Calculated properties

[r²SCAN] InGaZnO4 (amorphous), In atom (neighbours O at 2.13, 2.17, 2.18, 2.25, 2.32 and 2.50 Å; nearest metal Zn at 3.06 Å; 4.35 Å from the defect) at an O vacancy (charge +1; the missing O was bonded to 1 In, 1 Ga and 2 Zn; nearest metals Zn at 1.6 Å, Ga at 1.9 Å, Zn at 2.3 Å, In at 3.0 Å and Ga at 3.2 Å) (remark: not checked against measurements; a learned potential made the glass; the structure isn't a minimum in HSE06; this method's Ga and In couplings were 30 to 70% too small in two measured radicals; the isotropic part lacks core polarization; this form is never the stable one in HSE06): A_iso(¹¹⁵In) = 66.9 MHz, weakest principal hyperfine coupling to the indium-115 nucleus = 66.4 MHz, A_mid(¹¹⁵In) (hyperfine principal value of intermediate magnitude) = 66.6 MHz, principal ¹¹⁵In hyperfine coupling constant of greatest magnitude = 67.8 MHz